| formula | symmetry | system | theory | remark | result |
|---|---|---|---|---|---|
| wurtzite beryllia | P6₃mc | C-on-Be substitution | r²SCAN with HSE06 band edges | the host's gap may be too narrow | transition level (2+/0) above Ev 5.01 eV; transition level (2+/0) below Ec 4.55 eV; transition level (0/2-) above Ev 5.98 eV; transition level (0/2-) below Ec 3.59 eV |
| O interstitial in an amorphous In-Zn mixed oxide (In:Zn = 1:1 by moles of metal) | - | at a site where it rests at charge 0 as a peroxide ion, with O bonded to Zn at 1.97 Å, In at 2.33 Å, In at 2.40 Å, and O bonded to In at 2.17 Å, Zn at 2.35 Å, In at 2.38 Å | hybrid DFT (HSE06) | a learned potential made the glass; not checked against measurements, and a related check on crystals missed; one site in one model | transition level (0/2-) above Ev 1.48 eV |
| c-boron nitride | - | W-on-B substitution | G₀W₀@r²SCAN + r²SCAN relaxation energies | spin-orbit coupling matters here, and is left out; less sure for a partly filled d or f shell; a charge may not be stable; the host's gap may be too narrow; a doubtful quasiparticle; not converged with the cell's size; not checked against measurements | acceptor level (0/1-) above Ev 6.34 eV |
| 4H-silicon carbide | P6₃mc | Rh in an interstitial position, M_tot = 2 μ_B at q = +1, M_tot = 1 μ_B at q = 0, metastable state at q = +1 | HISS | this method missed its lab check | donor level (1+/0) above Ev 1.19 eV; donor level (1+/0) below Ec 2.49 eV |
| diamond (carbon) | - | substitutional Al, most favourable atomic arrangement for each defect charge | DFT (r2SCAN) | - | acceptor level (0/1-) above Ev 0.56 eV; pressure derivative of the (0/-1) level position above the valence-band maximum 0 meV/GPa; pressure coefficient of the energy separation from the (0/-1) level up to the CBM 5 meV/GPa |
| C on Te's site in free-standing monolayer 2H-WTe2 | - | - | r²SCAN+rVV10+SOC | such values missed their lab check | acceptor level (0/1-) above Ev 0.62 eV; acceptor level (0/1-) below Ec 0.24 eV; absolute (0/-1) transition level (vacuum level = 0) -3.97 eV; double acceptor level (1-/2-) above Ev 1.33 eV; double acceptor level (1-/2-) below Ec -0.47 eV; absolute (-1/-2) transition level (vacuum level = 0) -3.26 eV |
| ScAl7N8 | Cm | Sn on Al's site, an ordered alloy, on the 2a site with 4 N neighbours at a mean 1.91 Å | r²SCAN with HSE06 band edges | a charge may not be stable; the host's gap may be too narrow; this method missed its lab check | donor level (1+/0) above Ev 4.16 eV; donor level (1+/0) below Ec 1.19 eV; acceptor level (0/1-) above Ev 4.21 eV; acceptor level (0/1-) below Ec 1.13 eV; double acceptor level (1-/2-) above Ev 5.20 eV; double acceptor level (1-/2-) below Ec 0.14 eV |
| B-niobium(V) oxide | C2/c | As-on-O substitution, 8f position, CN = 2 (Nb), average neighbour distance 1.94 Å | r²SCAN with HSE06 band edges | the host's gap is unsure; this method missed its lab check | transition level (3+/1-) above Ev 3.52 eV; transition level (3+/1-) below Ec 0.54 eV |
| Au adsorbed on free-standing monolayer 1T-ZrS₂ | - | - | r²SCAN+rVV10 | a shallow level, mostly set by the cell's size; depends on the cell's size; such values missed their lab check | donor level (1+/0) above Ev 1.32 eV; donor level (1+/0) below Ec 0.22 eV; absolute (+1/0) transition level (vacuum level = 0) -5.48 eV |
| magnesia (MgO) | - | Co-on-Mg substitution, most favourable atomic arrangement for each defect charge | DD-r²SCAN | not checked against measurements | acceptor level (0/1-) above Ev 6.57 eV; pressure derivative of the (0/-1) level position above the valence-band maximum 17 meV/GPa; pressure coefficient of the energy separation from the (0/-1) level up to the CBM 48 meV/GPa |
| N on O's site in amorphous In-Zn oxide (In:Zn = 1:5) | - | mean over 3 sites with 1 In + 3 Zn around the replaced O | hybrid DFT (HSE06) | a learned potential made the glass; not checked against measurements, and a related check on crystals missed | transition level (1+/1-) above Ev 1.27 eV |
| substitutional Pb on the S site in freestanding 2H-MoS₂ monolayer | - | - | rev-vdW-DF2 | such values missed their lab check | double donor level (2+/1+) above Ev -0.61 eV; double donor level (2+/1+) below Ec 2.33 eV; absolute (+2/+1) transition level (vacuum level = 0) -6.77 eV; donor level (1+/0) above Ev 0.31 eV; donor level (1+/0) below Ec 1.41 eV; absolute (+1/0) transition level (vacuum level = 0) -5.85 eV |
| sinoite (disilicon dinitride oxide) | - | Pd-on-Si substitution | hybrid DFT (HSE06) | less sure for a partly filled d or f shell; the host's gap may be too narrow | donor level (1+/0) above Ev 0.65 eV; donor level (1+/0) below Ec 5.95 eV; acceptor level (0/1-) above Ev 1.82 eV; acceptor level (0/1-) below Ec 4.77 eV; double acceptor level (1-/2-) above Ev 3.60 eV; double acceptor level (1-/2-) below Ec 3.00 eV |
| monoclinic gallium(III) oxide | - | N-on-O substitution, O site, CN = 3 (Ga), d_avg = 1.91 Å, M = 0 μB (q = +3), 1 μB (q = +2), metastable at q = +3 | DD-r²SCAN | one charge is never the lowest (negative U); a lower electronic state was found | triple donor level (3+/2+) above Ev 1.17 eV; triple donor level (3+/2+) below Ec 4.37 eV |
| B-tantala | C2/c | Ti in an interstitial position | G₀W₀@r²SCAN + r²SCAN relaxation energies | a lower state may be missing; less sure for a partly filled d or f shell; the host's gap is unsure; not converged with the cell's size; not checked against measurements | transition level (4+/3+) above Ev 3.52 eV |
| Bi_ad on free-standing ML phosphorene | - | - | hybrid DFT (HSE06) | such values missed their lab check | donor level (1+/0) above Ev 0.73 eV; donor level (1+/0) below Ec 0.87 eV; absolute (+1/0) transition level (vacuum level = 0) -4.73 eV |
| beta-Si3N4 | P63/m | S on N's site, in its lowest form at each charge | hybrid DFT (HSE06) | a doubtful state; its two charges lie on unlike sites or axes; not checked against measurements | transition level (1-/3-) above Ev 4.69 eV; pressure derivative of the (-1/-3) level position above the valence-band maximum -24 meV/GPa; pressure coefficient of the energy separation from the (-1/-3) level up to the CBM 38 meV/GPa |
| Al₇InN₈ | Cm | Cl in an interstitial position, ordered alloy | hybrid DFT (HSE06) | a lower state may be missing; not converged with the cell's size; a charge may not be stable; the host's gap may be too narrow; this method missed its lab check | donor level (1+/0) above Ev 3.05 eV; donor level (1+/0) below Ec 1.50 eV; acceptor level (0/1-) above Ev 3.15 eV; acceptor level (0/1-) below Ec 1.40 eV |
| α-aluminum oxide | - | Cu-on-Al substitution, most favourable atomic arrangement for each defect charge | DFT (r2SCAN) | not checked against measurements | acceptor level (0/1-) above Ev 2.36 eV; pressure derivative of the (0/-1) level position above the valence-band maximum 16 meV/GPa; pressure coefficient of the energy separation from the (0/-1) level up to the CBM 33 meV/GPa |
| magnesium aluminum oxide spinel | Fd3̄m | Cr-on-Mg substitution | G₀W₀@r²SCAN + r²SCAN relaxation energies | less sure for a partly filled d or f shell; a charge may not be stable; an unsure finite-size correction; the carriers may be the host's own; the host's gap may be too narrow; not converged with the cell's size; not checked against measurements | transition level (4+/3+) above Ev 0.62 eV |
| O interstitial in an amorphous Ga-Zn mixed oxide (Ga:Zn = 1:2 by moles of metal) | - | peroxide site, bond lengths at q = 0: O(1)–Ga 1.95 Å, O(1)–Zn 2.07 and 2.25 Å, O(2)–Zn 2.07 and 2.09 Å | DFT (r2SCAN) | a learned potential made the glass; not checked against measurements, and a related check on crystals missed; one site in one model | transition level (0/2-) above Ev 0.31 eV |
| single-atom Ti adsorbate on free-standing puckered GeS monolayer | - | - | r²SCAN+rVV10 | the same atoms are lower as another defect; such values missed their lab check | double donor level (2+/1+) above Ev -0.26 eV; double donor level (2+/1+) below Ec 2.24 eV; absolute (+2/+1) transition level (vacuum level = 0) -5.60 eV; donor level (1+/0) above Ev 0.68 eV; donor level (1+/0) below Ec 1.30 eV; absolute (+1/0) transition level (vacuum level = 0) -4.66 eV |
| m-zirconium dioxide | - | H in an interstitial position paired with a Cl-on-O substitution, most favourable atomic arrangement for each defect charge | DFT (r2SCAN) | not checked against measurements | acceptor level (0/1-) above Ev 4.11 eV; pressure derivative of the (0/-1) level position above the valence-band maximum 18 meV/GPa; pressure coefficient of the energy separation from the (0/-1) level up to the CBM -18 meV/GPa |
| wurtzite AlN | P63mc | Ru on Al's site | r²SCAN with HSE06 band edges | less sure for a partly filled d or f shell; the host's gap may be too narrow | double acceptor level (1-/2-) above Ev 4.41 eV; double acceptor level (1-/2-) below Ec 1.19 eV |